Simulation summary

W2RuPt [Cmmm, no. 65]; optB88-vdW; density of states within about 0.2 eV of the Fermi level: 0.605 states/eV per atom; mean Fermi velocity: 5.211 10⁵ m/s